Calculated properties

Ge$_3$C in P6$_3$mc, neutral germanium-on-carbon antisite defect, carbon-rich, 32 atoms/cell by LDA (remark: doubtful: it includes the strain energy of another functional's geometry) -> defect formation energy -2.65 eV
ordered In$_{0.5}$Ga$_{0.5}$N in P3m1, neutral gallium vacancy defect, -1% biaxial epitaxial strain on (0001) (ordered-phase indexing), 36-atom simulation cell, elemental phases as reference by PBE -> defect formation energy 6.67 eV
ordered Sn$_{0.2}$Si$_{0.8}$C in R3m, neutral carbon-on-silicon antisite defect (site 4 of 4), 30-site supercell, all Δμ = 0 relative to the elemental phases by LDA (remark: doubtful: it includes the strain energy of another functional's geometry) -> defect formation energy 4.43 eV
double perovskite Ba$_2$YNbO$_6$, neutral barium vacancy defect, 30-site supercell, all Δμ = 0 relative to the elemental phases by SevenNet-0 (machine-learned potential) -> defect formation energy 8.02 eV
layered alpha-LiAlO$_2$, neutral aluminum vacancy defect, 64-site supercell, all Δμ = 0 relative to the elemental phases by PBEsol -> defect formation energy 11.99 eV
NbWSi$_4$ in Cmmm, neutral niobium vacancy defect, 36-site supercell, all Δμ = 0 relative to the elemental phases by PET-OMat-S (machine-learned potential) -> defect formation energy 4.04 eV
In$_5$NAs$_4$ in Cm, neutral arsenic vacancy defect (site 3 of 4), 30-site supercell, all Δμ = 0 relative to the elemental phases by PBE -> defect formation energy 1.87 eV
ordered TiW$_{0.5}$Mo$_{0.5}$Al$_6$ in I4/mmm, neutral aluminum-on-titanium antisite defect, 32-site supercell, all Δμ = 0 relative to the elemental phases by PBE (remark: doubtful: it includes the strain energy of another functional's geometry) -> defect formation energy 3.16 eV
NbVMo$_2$S$_8$ in P$\bar{6}$m2, neutral niobium-on-molybdenum antisite defect, 36-site supercell, all Δμ = 0 relative to the elemental phases by SevenNet-0 (machine-learned potential) (remark: doubtful: it includes the strain energy of another functional's geometry) -> defect formation energy -0.28 eV
infinite-layer CaCuO$_2$, neutral calcium vacancy defect, 32-site supercell, all Δμ = 0 relative to the elemental phases by PET-OMAD-S (machine-learned potential) -> defect formation energy 6.91 eV
Be2YTaSi2 in P-3m1, neutral Be interstitial, 24-atom cell, from the pure elements by PBEsol -> defect formation energy 2.28 eV
Ga3P2As in Cm, neutral Li interstitial, 36-atom cell, from the pure elements by r2SCAN -> defect formation energy 0.68 eV
Cd$_2$HgSeTe$_2$ in P3m1, neutral mercury-on-selenium antisite defect, 24-site supercell, all Δμ = 0 relative to the elemental phases by MACE-MPA-0 (machine-learned potential) -> defect formation energy 2.15 eV
ordered Ta$_{0.5}$Nb$_{0.5}$N in P$\bar{6}$m2, neutral nitrogen vacancy defect, 48-site supercell, all Δμ = 0 relative to the elemental phases by PBE (remark: doubtful: it includes the strain energy of another functional's geometry) -> defect formation energy 2.62 eV
ScGaAl$_2$O$_6$ in Cm, neutral aluminum vacancy defect (site 2 of 2), 30-site supercell, all Δμ = 0 relative to the elemental phases by revPBE (remark: doubtful: it includes the strain energy of another functional's geometry) -> defect formation energy 11.66 eV
theta-Al$_2$O$_3$, neutral oxygen vacancy defect (site 2 of 3), aluminum-rich, 30 atoms/cell by PET-OMat-S (machine-learned potential) -> defect formation energy 1.12 eV
La2Pd5Au5 in P-3m1, neutral Au vacancy (8-fold site), 36-atom cell, from the pure elements by PET-MAD-S 1.6 (machine-learned potential) -> defect formation energy 0.62 eV
ordered Al$_{0.75}$Ga$_{0.25}$As in P$\bar{4}$3m, neutral aluminum vacancy defect, 32-site supercell, all Δμ = 0 relative to the elemental phases by SevenNet-l3i5 (machine-learned potential) -> defect formation energy 2.42 eV
ordered Sc$_{0.5}$Al$_{0.5}$N in C2/m, neutral scandium vacancy defect, 32-site supercell, all Δμ = 0 relative to the elemental phases by LDA (remark: doubtful: it includes the strain energy of another functional's geometry) -> defect formation energy 9.68 eV
Cu7Zn in P2/m, neutral Cu vacancy (site 3 of 5), 32-atom cell, Zn-rich by PBEsol -> defect formation energy 1.29 eV
CaMn2O4 in C2/c, neutral Mn vacancy (site 1 of 2), 28-atom cell, from the pure elements by PBE -> defect formation energy 2.90 eV
In2Ga2Se3Te in P3m1, neutral In-on-Te antisite, 32-atom cell, from the pure elements by MACE-MPA-0+D3(BJ) (machine-learned potential) -> defect formation energy 1.17 eV
stannite-type Cu$_2$HgSnSe$_4$, neutral selenium vacancy defect, 32-site supercell, all Δμ = 0 relative to the elemental phases by PW91 (remark: doubtful: it includes the strain energy of another functional's geometry) -> defect formation energy 1.24 eV
NaYPd$_{10}$ in P6/mmm, neutral palladium vacancy defect (8-fold site), 36-site supercell, all Δμ = 0 relative to the elemental phases by PET-OMAD-S (machine-learned potential) -> defect formation energy 1.37 eV